Computed values

orthorhombic Sc6Ni5Zn (Cmmm) was studied in DFT-r2SCAN, where its mean interband ε2 from 800 to 2500 nm equals 17.
orthorhombic Sc2PtSb (Amm2) was studied in DFT-r2SCAN, where its mean interband ε2 from 800 to 2500 nm equals 16.
Within DFT-r2SCAN, hexagonal Ti3FePd2Al3 (P-62m) is found to have a mean interband ε2 from 800 to 2500 nm of 33.
TbPdGe2 (Immm) was studied in DFT-r2SCAN, where its mean interband ε2 from 800 to 2500 nm equals 28.
Within r2SCAN+rVV10, tetragonal Sn4SbTe5 (I4/m) is found to have a mean interband ε2 from 800 to 2500 nm of 58.
Within DFT-r2SCAN, tetragonal Hf2Pd2In (P4/mbm) is found to have a mean interband ε2 from 800 to 2500 nm of 31.
Within DFT-r2SCAN, hexagonal ordered Cr2Sn0.5Ge0.5N (P-6m2) is found to have a mean interband ε2 from 800 to 2500 nm of 32.
NbZnGa2 (I-4m2) was studied in DFT-r2SCAN, where its mean interband ε2 from 800 to 2500 nm equals 17.
monoclinic Pd2TiTe3 (P2_1/m) was studied in r2SCAN+rVV10, where its mean interband ε2 from 800 to 2500 nm equals 17.
hexagonal Ta2Fe3Ir (P6_3/mmc) was studied in DFT-r2SCAN, where its mean interband ε2 from 800 to 2500 nm equals 64.
orthorhombic LaPd4Cu (Cmmm) was studied in DFT-r2SCAN, where its mean interband ε2 from 800 to 2500 nm equals 26.
Within DFT-r2SCAN, orthorhombic Hf3InP (Cmcm) is found to have a mean interband ε2 from 800 to 2500 nm of 24.
Within DFT-r2SCAN, Ca2Ni4SiP3 (P4mm) is found to have a mean interband ε2 from 800 to 2500 nm of 24.
tetragonal Y2NbIr4Ga3 (P-4m2) was studied in DFT-r2SCAN, where its mean interband ε2 from 800 to 2500 nm equals 32.
Within DFT-r2SCAN, hexagonal Nb4ZnGaC2 (P-6m2) is found to have a mean interband ε2 from 800 to 2500 nm of 34.
trigonal Hf3TaC2As2 (P3m1) was studied in DFT-r2SCAN, where its mean interband ε2 from 800 to 2500 nm equals 24.
Within DFT-r2SCAN, tetragonal CuAu5Si (P4/mmm) is found to have a mean interband ε2 from 800 to 2500 nm of 30.
Within DFT-r2SCAN, monoclinic Sc3CuSi3 (C2/m) is found to have a mean interband ε2 from 800 to 2500 nm of 32.
Within DFT-r2SCAN, orthorhombic Sr2Sn3 (Immm) is found to have a mean interband ε2 from 800 to 2500 nm of 18.
Within DFT-r2SCAN, hexagonal Mg3NiGa3Ge2 (P-62m) is found to have a mean interband ε2 from 800 to 2500 nm of 27.
monoclinic Pd7In3 (C2/m) was studied in DFT-r2SCAN, where its mean interband ε2 from 800 to 2500 nm equals 40.
tetragonal CrMn2InN (P4/mmm) was studied in DFT-r2SCAN, where its mean interband ε2 from 800 to 2500 nm equals 27.
Within DFT-r2SCAN, rhombohedral Cu4Sn2S5 (R-3m) is found to have a mean interband ε2 from 800 to 2500 nm of 13.
Within DFT-r2SCAN, Ca2Zn4GaGe3 (P-4m2) is found to have a mean interband ε2 from 800 to 2500 nm of 15.
tetragonal CaNiRh2B (P4/mmm) was studied in DFT-r2SCAN, where its mean interband ε2 from 800 to 2500 nm equals 23.
Within DFT-r2SCAN, monoclinic Ni4Ag2Si7 (C2/m) is found to have a mean interband ε2 from 800 to 2500 nm of 31.
trigonal La2Pd6Si (P-3m1) was studied in DFT-r2SCAN, where its mean interband ε2 from 800 to 2500 nm equals 24.
tetragonal Ru2NbAl (P4/mmm) was studied in DFT-r2SCAN, where its mean interband ε2 from 800 to 2500 nm equals 16.
tetragonal MgIr2Al (P4/mmm) was studied in DFT-r2SCAN, where its mean interband ε2 from 800 to 2500 nm equals 5.9.
tetragonal LaNiPdSb2 (P4/nmm) was studied in DFT-r2SCAN, where its mean interband ε2 from 800 to 2500 nm equals 31.
monoclinic SnRuS (P2_1/c) was studied in DFT-r2SCAN, where its mean interband ε2 from 800 to 2500 nm equals 28.
monoclinic Nb2V2C3 (C2/m) was studied in DFT-r2SCAN, where its mean interband ε2 from 800 to 2500 nm equals 32.